The initial uptake of MoO2Cl2 with no inhibitor on TiN(111), with a full layer of F in the places of the next N versus amorphous HfO2 with 6.7 OH per nm² (precursor at 10 Pa) was studied in transition-state theory on optB88-vdW//r2SCAN+rVV10 (no better than guessing on published processes) (remark: r2SCAN+rVV10 missed its lab check on sticking probabilities; first steps on ideal surfaces, not a film's selectivity; one patch of a glass that a learned potential made; the limits are for a further step that takes 1 s or no time; this approach missed its lab check on selectivity; uptake on F-covered TiN is rough), where its lower limit of log10 of the uptake rate on F-covered TiN over that on HfO2 (250 °C) equals -6.6, its lower limit of log10 of the uptake rate on F-covered TiN over that on HfO2 (400 °C) equals -8.9, its lower limit of log10 of the uptake rate on F-covered TiN over that on HfO2 (550 °C) equals -10.3, its upper limit of log10 of the uptake rate on F-covered TiN over that on HfO2 (250 °C) equals -3.0, its upper limit of log10 of the uptake rate on F-covered TiN over that on HfO2 (400 °C) equals -3.4 and its upper limit of log10 of the uptake rate on F-covered TiN over that on HfO2 (550 °C) equals -3.5.